DFT results

## Rb₃K₂AgSb₂ (R-3m)
HSE06 results
calculated smallest direct gap: 1.579 eV

## CaWO₄ (I4₁/a), (101) surface plane, film 4.7 angstroms in thickness
HSE06 results
calculated smallest direct gap: 6.583 eV

## Sn₂Se₃ (R-3c), (10-11) surface plane, film 5.8 angstroms in thickness
N12-SX results
calculated smallest direct gap: 1.270 eV

## GaI₂ (C2), (100) surface plane, film 16.5 angstroms in thickness
HSE12s results
calculated smallest direct gap: 3.351 eV

## Ra₂TeF₂ (I4/mmm), (100) surface plane, film 4.4 angstroms in thickness
r2SCAN+D3(BJ)-ATM results
calculated smallest direct gap: 2.133 eV

## Ba4PbAt4 (C2/m)
PBEsol results
calculated smallest direct gap: 0.221 eV

## AgC₄N₃ (Ima2), 2D sheet, 1-layer slab
HSE06+D3(BJ) results
calculated smallest direct gap: 4.712 eV
hole mass (harmonic mean over directions): 1.218 m_e

## HfPt3S8 (C2/m), sheet, 2 layers
TASK results
calculated smallest direct gap: 1.542 eV

## SrPb₂O₂Cl₂ (C2/m), 2D sheet, number of layers: 2
TASK results
calculated smallest direct gap: 4.138 eV

## Ti₂Se₃ (R-3c), (10-11) surface plane, film 5.2 angstroms in thickness
PBEsol results
remark: doubtful: the gap is so narrow that the bands may be crossed or inverted
calculated smallest direct gap: 0.223 eV

## MgCd₃Zn₂S₆, (10-10)-oriented film, ~12 Å thick ({11-20} of the parent hexagonal lattice), outermost S replaced by Te
HSE06 results
calculated smallest direct gap: 3.165 eV

## Li₂S (Pnma), (010) surface plane, film 7.5 angstroms in thickness
rSCAN results
calculated smallest direct gap: 3.469 eV